[RPBE ΔSCF on r²SCAN+rVV10 geometries] pristine NiAl (110) facet, surface Ni atom (bonded to H, 6 Al and 4 Ni; 0.2 Å below the adsorbate-free surface's top heavy atom; one of 2 alike) beside reacted SiH(NMe2)3 (split into C6H18N3Si (on Al and Ni) and H (on Ni)), coverage 1.08 per nm² (remark: its lab check passed, but had no case like this; other products may be lower): core-level Ni 2p3/2 binding energy (from the Fermi level, calibrated to one measured line) = 852.74 eV, core-level Ni 2p3/2 binding-energy shift (relative to the substrate's own line) = -0.14 eV
[RPBE ΔSCF on r²SCAN+rVV10 geometries] NiSi(010) (clean surface, Pnma indexing, b = shortest axis), surface Ni atom (bonded to 4 Si, and to Cl of the adsorbate; 0.2 Å above the adsorbate-free surface's top heavy atom) beside intact adsorbed SiH3Cl, coverage 0.89 per nm² (remark: its lab check passed, but had no case like this; the thin slab distorts; the surface is metastable, as it has a lower form; partly dissociated, with a bond stretched by over 18%; its calibration, in a metal, may not carry over; at best metastable, as a reacted form is lower): core-level Ni 2p3/2 binding energy (from the Fermi level, calibrated to one measured line) = 852.88 eV